{"formula": "Cu7V6O19", "sg": "P-1", "xc": "r²SCAN+U", "density ρ [g cm⁻³]": 5.11, "E_compound − E_competing phases [meV/atom]": 0}
{"formula": "monoclinic Ba₂NpO₅", "sg": "C2/c", "xc": "DFT-r2SCAN", "largest site-resolved magnetic moment [μ_B]": 0.98, "magnetisation μ0M [T]": 0.00, "min(E_non-FM) − EFM [meV per magnetic atom]": -2}